DFT results

We ran HISS on tetragonal BaMgBiH (P4/nmm, #129) and found that its calculated Eg (direct) is 1.787 eV.

We ran DFT-HSE06 on the (100) surface of SrO3 (Aea2) (11.7 Å film) and found that its calculated Eg (direct) is 4.459 eV.

When tetragonal CsAuC2 (P4/mmm, #123) is calculated with HSEsol, the calculated Eg (direct) is 2.843 eV.

We ran DFT-PBEsol on monoclinic Cs2HfCl4Br2 (C2/m, #12) and found that its calculated Eg (direct) is 3.711 eV.

We ran HISS on the (010) surface of Sr2ZnNBi (P21/m) (4.2 Å film) and found that its calculated Eg (direct) is 0.967 eV.

We ran DFT-PBEsol on the (110) face of tetragonal ThCl4 (I41/a, #88) (9.1 Å thick) and found that its calculated Eg (direct) is 3.992 eV.

When hexagonal SrAl2As2 (P63/mmc, #194) is calculated with GW (G₀W₀@r²SCAN), the calculated Eg (direct) is 1.570 eV.

When trigonal Y2SSeH2 (P-3m1, #164) is calculated with DFT-HSE06, the calculated Eg (direct) is 2.783 eV and the hole effective mass mh* harmonically averaged over directions is 0.249 m_0.

We ran DFT-HSE06 on the (001) face of tetragonal BeP2 (P41212, #92) (4.2 Å thick) and found that its calculated Eg (direct) is 2.541 eV.

We ran r²SCAN+D3(BJ)-ATM on the (010) face of orthorhombic RbKC2 (Pnma, #62) (5.7 Å thick) and found that its calculated Eg (direct) is 3.017 eV.

We ran DFT-HSE06 on a film, in (001) orientation, of GeO2 (≈10-Å-thick layer) and found that its calculated Eg (direct) is 4.445 eV.

We ran r²SCAN+SOC on orthorhombic Cd3Zn2SeTe4 (Imm2, #44) and found that its calculated Eg (direct) is 0.914 eV.